formula & space group & case & functional & remark & result \\
\hline
the gas-phase dissociation InMe(NH2)2 → In(NH2)2 + CH3 & - & - & B2GP-PLYP-D3(BJ)//ωB97X-D3(BJ) & not checked against measurements & bond dissociation energy at 0 K 2.67 eV \\
SiF* → F* + Si* step on silicon-terminated Mo3Si(110) & - & - & harmonic transition-state theory on RPBE//rev-vdW-DF2 & - & log10 of the forward rate constant in s⁻¹ (200 °C) 6.4; log10 of the forward rate constant in s⁻¹ (300 °C) 7.5; log10 of the forward rate constant in s⁻¹ (400 °C) 8.3; log10 of the backward rate constant in s⁻¹ (300 °C, per site at unit coverages) 7.0 \\
bare Ru(0001) & - & reaction Hf(NMe2)4 → C8H23HfN4* + H* (by C-H scission; Hf(NMe2)4 = tetrakis(dimethylamido)hafnium) at a full inhibitor layer of ethanethiol (bound by EtSH → C2H5S* + ½ H2; 6.3 per nm²), less one molecule per cell,, 1.57 nm² cell, gas at 10 Pa & transition-state theory on rev-vdW-DF2//r2SCAN+rVV10 & not checked against measurements; a product has no bond to the surface, and might desorb; assumes that the H is carried off; with estimated vibrations & log10 of the net rate per site in s⁻¹, ignoring competing reactions (150 °C) -21.1; log10 of the net rate per site in s⁻¹, ignoring competing reactions (250 °C) -18.4; log10 of the net rate per site in s⁻¹, ignoring competing reactions (350 °C) -16.5 \\
twofold-coordinated O with a dangling bond (bonded to two Al) near the a-Al2O3/monolayer-WSe2 interface & - & 1.5 Å into the a-Al2O3 from interface 1 & r2SCAN+rVV10 & one site in one model; shallow levels aren't counted; a metastable neutral radical may be missing & stable charge across the gap of monolayer WSe2 -1 e \\
pair of neutral Cr and Rh atoms in vacuum & - & lowest-energy state found, with respect to the isolated atoms & scalar-relativistic PBE0 & not checked against measurements & interaction energy (0.6 Å apart) 984.2 eV; interaction energy (0.7 Å apart) 536.7 eV; interaction energy (0.8 Å apart) 302.2 eV; interaction energy (0.9 Å apart) 176.6 eV; interaction energy (1 Å apart) 105.0 eV; interaction energy (1.1 Å apart) 62.38 eV \\
Si substituting for Ni at the metastable form of the coincidence interface of Si-terminated NiSi2(111) with O-terminated α-quartz SiO2(0001) & - & one antisite atom per 0.88 nm², 7:4 coincidence of surface cells, 19.1° rotation, SiO2 strained by 2.4% and 2.4% & DFT-PBEsol & not checked against measurements; an idealized interface, with no sites tried inside the SiO2; the partner has distorted; the clean interface may be only metastable & segregation energy from a substitutional site in bulk NiSi2 (negative if bound) (most stable site) -2.67 eV \\
a-In–Ga–Zn–O with cation ratio In:Ga:Zn = 1:1:4 & - & O atom (neighbours Zn at 1.90 Å (which has 4 O), Zn at 1.95 Å (4 O), Zn at 1.97 Å (4 O), Zn at 2.10 Å (4 O); 3.32 Å from the defect) at an O vacancy holding one H (charge 0; as H on metal; the missing O was bonded to 4 Zn; nearest metals Zn at 1.5 Å, Zn at 2.3 Å, Zn at 2.9 Å, Zn at 3.1 Å and Zn at 3.2 Å) & DFT (r2SCAN) & not checked against measurements; a learned potential made the glass; it may ionize in a larger cell; this form is never the stable one in HSE06 & isotropic ¹⁷O hyperfine coupling -46.1 MHz; principal ¹⁷O hyperfine value (smallest in size) -39.7 MHz; principal ¹⁷O hyperfine value (middle in size) -40.0 MHz; principal ¹⁷O hyperfine value (largest in size) -58.7 MHz \\
amorphous TiO2 with 4.1×10¹⁴ OH/cm² & - & reaction O-H* + Hf(MeCp)2Me(OMe) → O-Hf(MeCp)2(OMe)* + CH4 (Hf(MeCp)2Me(OMe) = methoxo(methyl)bis(methylcyclopentadienyl)hafnium), 1.46 nm² surface unit cell, gas-phase pressure of 10 Pa & transition-state theory on HSE06-D3(BJ)//r2SCAN+rVV10 & r2SCAN+rVV10 missed its lab check on sticking probabilities; one patch of a glass that a learned potential made & log10 of the rate constant of the reaction from the adsorbed state in s⁻¹ (250 °C) 9.4 \\
gas-phase dissociative ionization e⁻ + Rh(cod) → Rh + cod⁺ + 2 e⁻ & - & cod: 1,5-cyclooctadiene & PBE0-D3(BJ)//ωB97X-D3(BJ) & not checked against measurements; a ground state's spin is unsure; an atom's spin-orbit lowering may be too small & thermochemical threshold energy at 0 K 11.16 eV \\
gas-phase reaction Zr(OtBu)4 → Zr(OH)(OtBu)3 + Me2C=CH2 & - & - & transition-state theory on PBE0-D3(BJ) & not checked against measurements & log10 of the high-pressure rate constant in s⁻¹ (200 °C) -14.9; log10 of the high-pressure rate constant in s⁻¹ (300 °C) -10.0; log10 of the high-pressure rate constant in s⁻¹ (400 °C) -6.6 \\
w-GaN with a 180° domain wall on (31-40) & - & kinked IDB*, kink spacing 3½ cells, migrating by kink motion & HSE06 on r2SCAN+rVV10 geometries & not checked against measurements & wall energy 345.9 mJ/m²; barrier for the whole wall to move one step 153.0 mJ/m² \\
aluminum nitride & #186 & Al recoil, wurtzite-type, 192-atom supercell at 0 K, one trajectory with recoil energy 29.7 eV, recoil atom 4-fold coordinated by N, moving away from one bonding partner ~3° off their bond axis, 67° from head-on with a bonding partner, polar angle 72° from c, Al atom 4.2 Å along the launch line and 1.3 Å off it & r2SCAN molecular dynamics & - & potential energy over the perfect crystal's (at 3.86 fs) 2.09 eV; potential energy over the perfect crystal's (at 5.42 fs) 3.36 eV; potential energy over the perfect crystal's (at 7.02 fs) 4.68 eV; potential energy over the perfect crystal's (at 11.18 fs) 8.37 eV; potential energy over the perfect crystal's (at 16.74 fs) 11.61 eV; potential energy over the perfect crystal's (at 24.63 fs) 17.44 eV \\